Simulation summary

- first transition state in the aqueous oxidation of the Ge-Si bond of Ge(OH)-Si at a corner of a ten-atom cage cut from silicon and capped with H, as on a (111) face, with Si elsewhere (a cluster model of SiGe) by HO2⁻, 3 further explicit waters, etchant at 1 mol/L, multistep oxidation; at this point: Si-O forms: ωB97M-V/SMD//B3LYP-D4 Ge-Si WBO (bond to leaving group) 0.95, IAO net charge q(Ge) of the central atom 0.34 e, IAO charge on the leaving Si 0.30 e
- intermediate in the aqueous oxidation of the Ge-Si bond of GeH2-Si on an edge of a ten-atom cage cut from silicon and capped with H, as on a (100) face, with Si elsewhere (a cluster model of SiGe) by peracetic acid, 3 further explicit waters, etchant at 1 mol/L, multistep oxidation; at this point: with the bond whole: ωB97M-V/SMD//B3LYP-D4 Ge-Si WBO (bond to leaving group) 0.94, IAO net charge q(Ge) of the central atom 0.07 e, IAO charge on the leaving Si 0.29 e
- first intermediate in the aqueous cleavage of the Ge-Si bond of GeH3-SiH3 (a cluster model of SiGe) by F⁻ with NH4⁺, 3 further explicit waters, etchant at 1 mol/L, its parts already together, direct path with no adduct; at this point: with the bond broken and a new group on the center: ωB97M-V/SMD//B3LYP-D4 Ge-Si WBO (bond to leaving group) 0.06, IAO net charge q(Ge) of the central atom 0.83 e, IAO charge on the leaving Si -0.24 e, Wiberg bond index of the newly formed Ge–F bond 0.52
- first transition state in the aqueous oxidation of the Ge-Si bond of GeH(SiH3)(OH)-SiH3 (a cluster model of SiGe) by peracetic acid with HF, 3 further explicit waters, etchant at 1 mol/L, its parts already together, multistep oxidation; at this point: Si-O forms and 3 H transfers: ωB97M-V/SMD//B3LYP-D4 Ge-Si WBO (bond to leaving group) 0.92, IAO net charge q(Ge) of the central atom 0.41 e, IAO charge on the leaving Si 0.54 e